At the r²SCAN level, a Ga atom (bonded to 4 O; 3.27 Å from the defect) at an O vacancy holding two H (charge +2; as one H on metal and a hydroxyl; the missing O was bonded to 2 In and 2 Zn; nearest metals Zn at 1.9 Å, In at 2.2 Å, In at 2.5 Å, Zn at 2.6 Å and Ga at 3.3 Å) in amorphous indium gallium zinc oxide with an atomic ratio of In:Ga:Zn = 1:1:2 (remark: such values missed their lab check; a learned potential made the glass) shows a ⁷¹Ga quadrupole coupling C_Q (eQV_zz/h) of 14.7 MHz and a quadrupolar asymmetry parameter ηQ of 0.49. At the PBEsol ΔSCF on HSE06+D3(BJ) geometries level, an S atom (bonded to 3 W at 2.37 to 2.38 Å; 3.2 Å from the defect's centre; 1.4 Å into the monolayer WS2 from the other interface) at an S vacancy (charge -1; spin moment 1 μB; 1.5 Å into the monolayer WS2 from the interface) in a stack of a-HfO₂ on monolayer WS₂ (remark: atoms' shifts narrowly missed their lab check; one small model of the interface; the mean of any spin-split line) shows a XPS binding-energy shift of S 2p from the same atom's defect-free value of -0.50 eV. At the r²SCAN level, an O atom (bonded to 1 Ga and 2 Zn; 2.76 Å from the defect) at an O vacancy holding two H (charge +2; as one H on metal and a hydroxyl; the missing O was bonded to 2 Ga and 1 Zn; nearest metals Ga at 1.8 Å, Ga at 1.9 Å, Zn at 3.2 Å, Ga at 3.4 Å and Ga at 3.5 Å) in a-Ga-Zn-O (cation ratio Ga:Zn = 2:1) (remark: not checked against measurements; a learned potential made the glass; without the cell's charged background, about 0.2 eV higher per unit of positive charge; with the core hole its sign may differ) shows an initial-state ΔBE(O 1s) vs. the O mean in the defect-free film of -0.06 eV and a defect-induced initial-state shift in the O 1s binding energy of the same atom of 0.91 eV. According to rev-vdW-DF2, Ni4 adsorbed on clean wurtzite ZnO(101̄0) (lowest total energy among the structures sampled, no cluster-surface reaction) (remark: the same calculation in r2SCAN+rVV10 missed its lab check; the intact adatom is only metastable; rests on an intact structure that is metastable against reacting with the surface; a cluster changed between flat and heaped in this method; the flat form isn't level) has an energy required to detach a single atom from the cluster onto the bare surface as an isolated adatom of 0.84 eV. According to harmonic transition-state theory on optB88-vdW//rev-vdW-DF2, the reaction SiClF3* → SiClF2* + F* on Si-terminated ZrSi2(021) (axes c < a < b) (remark: the same calculation in rev-vdW-DF2 missed its lab check on barriers; the saddle is mainly another motion than the bond's breaking) has a log₁₀ of the forward rate constant kf (s⁻¹) at 200 °C of 8.3, a log₁₀ of the forward rate constant kf (s⁻¹) at 300 °C of 8.9, a log₁₀ of the forward rate constant kf (s⁻¹) at 400 °C of 9.3, a log10 of the reverse rate constant in s⁻¹ at 300 °C, per site at unit coverages of 2.1 and a log10 of the fraction of gas-phase collisions with the surface that lead to reaction at 300 °C of -4.2. According to GGA-PBEsol, Ta_2 on bare Ge(100)-p(2×2) with tilted (buckled) dimers (putative ground state, reactive adsorption included) (remark: the same calculation in r2SCAN+rVV10 missed its lab check; may include a change of the surface itself; an atom lies within the surface; the lowest form lies wholly beneath the top layer; it reacts with the surface, and a lower structure may well be missing) has a binding energy per atom relative to isolated adatoms (positive = bound) of -0.21 eV. At the r²SCAN+rVV10 level, 4H-SiC(000-1), with one H on each top C atom, after replacing 6.1 H per nm² by Br (0.98 nm² cell) (remark: on the hexagonally stacked one of this polytype's two terraces) shows a Bader charge state (average net charge) of newly added Br attached to 1 C of -0.14 e and a mean Br-C bond distance for added Br coordinated to 1 C of 1.994 Å. At the r²SCAN level, an In atom (bonded to 5 O at 2.10 to 2.16 Å) in a-In-Zn-O (cation ratio In:Zn = 2:1) (quenched, defect-free, sample ID 7) (remark: such values missed their lab check, which had only other elements; a learned potential made the glass) shows a ¹¹⁵In NMR quadrupolar coupling parameter C_Q of -128 MHz and a quadrupolar asymmetry parameter ηQ of 0.71. At the ωB97X-D3(BJ) level, the gas-phase oxidative addition Ru(chd)(CO)2 + HBr → RuH(chd)Br(CO)2 (chd: 1,3-cyclohexadiene) (remark: the path may end in a higher isomer of the product) shows an entropy of reaction at 298 K and 1 bar of -159.5 J/(mol K) and a ZPE contribution to the enthalpy of reaction of 11.2 kJ mol⁻¹. According to HSE06, a C_{O} center in corundum (Al₂O₃) (net spin moment: 2 μB for charge 0, 1 μB for charge -1) (remark: such energies were too low in their lab check) has a vertical emission energy for recombination of a conduction band electron with the defect in charge state 0 of 2.92 eV, a vertical photoionization energy for electron emission from charge state -1 of 5.78 eV, a vertical emission energy for radiative capture of a hole by the defect in charge state -1 of 2.33 eV and a vertical photoionisation energy for hole release from charge state 0 of 5.20 eV. According to r²SCAN+rVV10, the short-circuited W(110)/Pca2_1-ZrO₂(001)/W(110) heterostructure (8 cation planes thick, bcc W strained to fit the film, abrupt single-domain model, polarization counted from cubic fluorite, with 1 O added for each outermost cation at its top interface) (remark: not checked against measurements) has a difference in average electron barrier height of the two interfaces (polarization up minus down) of -0.53 eV, an energy of the up-polarized state relative to the down-polarized state of -0.06 J/m^2 and a top electrode (TE) bias at which neither polarisation direction is energetically favoured (first-order approximation) of 0.06 V. According to HSE06, a C vacancy near the interface of SiO2 on the polar faces of 4H-SiC (model 3) (3.2 Å into the 4H-SiC from interface 2, the C face, (000-1), of 4H-SiC against SiO2, at a site bonded to 4 Si) (remark: one site in one model; the carrier is trapped on other atoms nearby; involves a charge that breaks a bond of the interface's own; this method missed its lab check) has an A_iso(C1̄3) at the site of maximum spin density, q = -1 of 65.0 MHz. At the RPBE//rev-vdW-DF2 level, the reaction Ti(N(CH3)2)Cl* → Ti(N(CH3)2)* + Cl* on Si/Ti-terminated Ti5Si3(0001) (remark: this method puts whole depositions too far uphill; the program warned about an electronic state) shows a reaction energy E_rxn, non-interacting separate adsorbates of -0.14 eV. At the r²SCAN level, platinum diffusion by exchange with a vacancy in TiSi [Pnma, No. 62] (substituting for Si, with an Si vacancy partner, cell setting b < c < a) (remark: not checked against measurements) shows a solute–vacancy binding energy (positive = attractive) of 0.31 eV. According to r²SCAN + T-matrix and Boltzmann transport, a W_{Ga} center in GaInZnO₄ [R3m, No. 160] (modeled as ordered, q = +3 defects at 1E20/cm³, 300 K, single-mode relaxation-time approximation, no phonon scattering by electrons or holes) (remark: this method missed its lab check on dopants that give free carriers; the defect's scattering is probably a little low; the real, disordered material conducts heat much less well) has a phonon mean free path ℓ at which the normalised accumulated κ is 50% of 210 nm. At the harmonic transition-state theory on r²SCAN+rVV10//rev-vdW-DF2 level, the reaction Ti(CH3CH(CH3)O)4* → TiO(CH3CH(CH3)O)3* + CH3CHCH3* on N/Ti-terminated TiN(100) (remark: the same calculation in rev-vdW-DF2 missed its lab check on barriers) shows a log₁₀ of the forward rate constant kf (s⁻¹) at 200 °C of 2.7, a log₁₀ of the forward rate constant kf (s⁻¹) at 300 °C of 4.6, a log₁₀ of the forward rate constant kf (s⁻¹) at 400 °C of 6.1, a log10 of the reverse rate constant in s⁻¹ at 300 °C, per site at unit coverages of -1.7 and a log10 of the fraction of gas-phase collisions with the surface that lead to reaction at 300 °C of 0.0.